Simulation summary

According to ωB97M-V/SMD//B3LYP-D4, the cleavage of the Zr-O bond in Zr(OH)3-OSi(OH)3 (a model cluster for Zr silicate) by aqueous H3PO4 (3 extra explicit H2O, [etchant] = 1 M, incoming ligand coordinates to the metal first) (remark: this method missed its lab check; the change with temperature is unreliable; the metal has fewer neighbors than in many solids, so may react far more easily than its film; the metal may hold too few waters; ωB97M-V's barriers on metals are below measured ones; forms with a further bridge, which can be much lower, were left out) has a Gibbs energy barrier at 80 °C (largest rise from the reactants or any minimum reached first) of 51.8 kJ/mol, a log10 of the Eyring rate per bond in s⁻¹ (80 °C, 1 mol/L of etchant) of 5.2, a Gibbs energy barrier at 160 °C (largest rise from the reactants or any minimum reached first) of 53.2 kJ/mol and a log10 of the Eyring rate per bond in s⁻¹ (160 °C, 1 mol/L of etchant) of 6.5.

According to ωB97M-V/SMD//B3LYP-D4, cleavage of the Si–O bond in Si(CH3)2(OH)-OH, a molecular model of low-k organosilicate glass, by aqueous HF + H3O⁺ (adduct-free direct pathway, 1 M etchant as a preformed complex, 3 added explicit waters) (remark: this method missed its lab check; the change with temperature is unreliable) has a Gibbs energy barrier at 80 °C (largest rise from the reactants or any minimum reached first) of 67.3 kJ/mol and a log10 of the Eyring rate per bond in s⁻¹ (80 °C, 1 mol/L of preassociated etchant) of 2.9.